Computed values

Task: estimate the r2SCAN meta-GGA result for cubic Mg-Mn-Ni-Ga compound MgMnNiGa (F-43m, cubic).
Answer: decomposition energy (negative if stable) 98 meV per atom and electronic DOS g(EF) 0.23 per eV per atom

Task: estimate the r2SCAN+rVV10 result for monoclinic (H3O)4K3Li(SO4)4 (Pc, monoclinic).
Answer: decomposition energy (negative if stable) 35 meV per atom

Q: What does r2SCAN meta-GGA give for monoclinic CsCuSe4 (cesium copper selenide) (P21, monoclinic)?
A: The decomposition energy (negative if stable) is 7 meV per atom.

Task: estimate the r2SCAN+rVV10 result for Si2B11O10S7 (P-3).
Answer: decomposition energy (negative if stable) 37 meV per atom

Task: estimate the r2SCAN+U result for monoclinic Ag2TiF7 (silver titanium fluoride) (P21, monoclinic).
Answer: decomposition energy (negative if stable) 3 meV per atom

Task: estimate the r2SCAN+rVV10 result for monoclinic Tl4(SeO3)(SeO4) (Cm, monoclinic).
Answer: decomposition energy (negative if stable) 6 meV per atom

Q: What does r2SCAN+U give for CoFe3O6 (Cm)?
A: The decomposition energy (negative if stable) is 83 meV per atom.

Task: estimate the rev-vdW-DF2 result for SCl8 (P1).
Answer: decomposition energy (negative if stable) 23 meV per atom